B20 MnSi (P213) (+1.5% biaxial strain in the (001) plane) was studied in PBEsol+DMFT, where its max. long-lived d moment (PM state) equals 0.865 Bohr magnetons, its max. instantaneous d moment equals 2.071 Bohr magnetons and its quasiparticle mass renormalization equals 2.077.